Q: What does HSE06 ΔSCF on r2SCAN+rVV10 geometries give for a Hf atom (bonded to 4 N, and to O of the surface) of intact adsorbed Hf(NMe2)4 on amorphous HfO<sub>2</sub> surface at a coverage of 6.7 OH per nm² (coverage 0.84 per nm²) (remark: its lab check passed, but had no case like this; one small patch, and a learned potential made the glass; at best metastable, as a reacted form is lower; a bond of the surface opens; less sure for a transition metal in a compound)?
A: The core-level Hf 4f7/2 binding-energy shift (relative to the substrate's own line) is -0.38 eV.